Simulation summary

- Ag3Au7Sn2 (P2/m): DFT (r2SCAN) reflectivity (450 nm) 65 %, reflectivity (550 nm) 78 %, reflectivity (633 nm) 82 %, reflectivity (650 nm) 83 %
- Sc3NiRh2Ga3 (P-62m): DFT (r2SCAN) reflectivity (450 nm) 52 %, reflectivity (550 nm) 52 %, reflectivity (633 nm) 45 %, reflectivity (650 nm) 46 %
- Y2MgCu2 (C2/c): DFT (r2SCAN) reflectivity (450 nm) 47 %, reflectivity (550 nm) 66 %, reflectivity (633 nm) 71 %, reflectivity (650 nm) 71 %
- Y5PtGa2 (Pbam): DFT (r2SCAN) reflectivity (450 nm) 46 %, reflectivity (550 nm) 54 %, reflectivity (633 nm) 55 %, reflectivity (650 nm) 55 %
- ThMgGe2 (I4/mmm): DFT (r2SCAN) reflectivity (450 nm) 57 %, reflectivity (550 nm) 50 %, reflectivity (633 nm) 50 %, reflectivity (650 nm) 51 %
- Nb3MoGa2C2 (P3m1): DFT (r2SCAN) reflectivity (450 nm) 50 %, reflectivity (550 nm) 48 %, reflectivity (633 nm) 47 %, reflectivity (650 nm) 47 %
- CeRuIn2 (Cmcm): DFT (r2SCAN) reflectivity (450 nm) 46 %, reflectivity (550 nm) 50 %, reflectivity (633 nm) 52 %, reflectivity (650 nm) 53 %
- Ca3Au (Pnma): DFT (r2SCAN) reflectivity (450 nm) 61 %, reflectivity (550 nm) 67 %, reflectivity (633 nm) 69 %, reflectivity (650 nm) 70 %
- La3PSe2 (C2/m): r²SCAN+rVV10 reflectivity (450 nm) 24 %, reflectivity (550 nm) 14 %, reflectivity (633 nm) 7 %, reflectivity (650 nm) 7 %
- MnAl2 (Pnma): DFT (r2SCAN) reflectivity (450 nm) 52 %, reflectivity (550 nm) 54 %, reflectivity (633 nm) 55 %, reflectivity (650 nm) 55 %
- YAlB4 (Cmmm): DFT (r2SCAN) reflectivity (450 nm) 44 %, reflectivity (550 nm) 45 %, reflectivity (633 nm) 49 %, reflectivity (650 nm) 50 %
- VB (Pnma): DFT (r2SCAN) reflectivity (450 nm) 51 %, reflectivity (550 nm) 52 %, reflectivity (633 nm) 53 %, reflectivity (650 nm) 53 %